Simulation summary

According to r2SCAN+rVV10, amorphous Si22.5K12.4Na7.1Li2.2O55.8 (remark: a learned potential made the glass) has a density of 2.384 g/cm³, a Young's modulus of 42.6 GPa, a mean coordination of the cations of 4.79, a mean bond length of 2.215 Å and a formation energy of -2.71 eV/atom.
At the r2SCAN+rVV10 level, amorphous P15Ge5Te47S33 (remark: a learned potential made the glass) shows a density of 4.239 g/cm³, a Young's modulus of 18.7 GPa, a mean coordination of 2.36, a mean bond length of 2.466 Å and a formation energy of -0.00647 eV/atom.
According to r2SCAN+rVV10, amorphous Ga37Zn34W20In9 oxide (remark: a learned potential made the glass) has a density of 5.811 g/cm³, a Young's modulus of 71.7 GPa, a mean coordination of the cations of 4.58, a mean bond length of 1.924 Å and a formation energy of -1.93 eV/atom.
According to r2SCAN, amorphous Mo54Fe40P6 (remark: a learned potential made the glass) has a density of 9.019 g/cm³, a mean bond length of 2.737 Å and a formation energy of 0.207 eV/atom.
At the r2SCAN+rVV10 level, amorphous Si22.3La6.2Ti3.8Zr2.1O65.6 (remark: a learned potential made the glass) shows a density of 3.389 g/cm³, a Young's modulus of 65.2 GPa, a mean coordination of the cations of 4.71, a mean bond length of 1.924 Å and a formation energy of -3.18 eV/atom.
At the r2SCAN+rVV10 level, amorphous Si22.3Al9.2B8.4O38.5N21.6 (remark: a learned potential made the glass) shows a density of 2.642 g/cm³, a Young's modulus of 127 GPa, a mean coordination of the cations of 3.88, a mean bond length of 1.666 Å and a formation energy of -2.18 eV/atom.
At the a learned potential level, amorphous Si14.8Mg14.4Al10.8O60.1 shows a density of 2.645 g/cm³, a number density of 79.01 atoms/nm³ and a mean coordination of the cations of 4.347.
At the r2SCAN+rVV10 level, amorphous germanium-tellurium-selenium (27 at.% Ge, 23 at.% Te and 50 at.% Se) (remark: a learned potential made the glass) shows a density of 4.538 g/cm³, a Young's modulus of 16.1 GPa, a mean coordination of 2.56, a mean bond length of 2.462 Å and a formation energy of -0.115 eV/atom.
According to r2SCAN+rVV10, amorphous Al17.1Si9.5Y9.5B1.9O61.9 (remark: a learned potential made the glass) has a density of 3.448 g/cm³, a Young's modulus of 106 GPa, a mean coordination of the cations of 4.78, a mean bond length of 1.923 Å and a formation energy of -3.29 eV/atom.
At the r2SCAN+rVV10 level, amorphous germanium-antimony-selenium (11 at.% Ge, 25 at.% Sb and 64 at.% Se) (remark: a learned potential made the glass) shows a density of 4.821 g/cm³, a Young's modulus of 17.1 GPa, a mean coordination of 2.55, a mean bond length of 2.537 Å and a formation energy of -0.190 eV/atom.
According to r2SCAN+rVV10, amorphous Si26.8Zr9.3B2.7O30.6N30.6 (remark: a learned potential made the glass) has a density of 3.438 g/cm³, a Young's modulus of 135 GPa, a mean coordination of the cations of 4.37, a mean bond length of 1.828 Å and a formation energy of -2.06 eV/atom.
At the r2SCAN+rVV10 level, amorphous silicon-arsenic-antimony-tellurium (19 at.% Si, 13 at.% As, 37 at.% Sb and 31 at.% Te) (remark: a learned potential made the glass) shows a density of 5.319 g/cm³, a Young's modulus of 28.8 GPa, a mean coordination of 2.94, a mean bond length of 2.688 Å and a formation energy of 0.0646 eV/atom.
At the r2SCAN level, amorphous Mo5SiB4 (remark: a learned potential made the glass) shows a density of 7.874 g/cm³, a mean coordination of 10.9, a mean bond length of 2.531 Å and a formation energy of -0.118 eV/atom.
According to r2SCAN+rVV10, amorphous Ta27.3Ge1.4O71.2 (remark: a learned potential made the glass) has a density of 7.176 g/cm³, a Young's modulus of 90.4 GPa, a mean coordination of the cations of 5.52, a mean bond length of 1.942 Å and a formation energy of -2.96 eV/atom.
At the r2SCAN level, amorphous cobalt-yttrium-iron (53 at.% Co, 25 at.% Y and 22 at.% Fe) (remark: a learned potential made the glass) shows a density of 6.842 g/cm³, a mean coordination of 12.0, a mean bond length of 2.792 Å and a formation energy of 0.0116 eV/atom.
According to r2SCAN+rVV10, amorphous germanium-arsenic-antimony-tellurium (11 at.% Ge, 39 at.% As, 11 at.% Sb and 39 at.% Te) (remark: a learned potential made the glass) has a density of 5.326 g/cm³, a Young's modulus of 22.7 GPa, a mean coordination of 2.78, a mean bond length of 2.637 Å and a formation energy of 0.0799 eV/atom.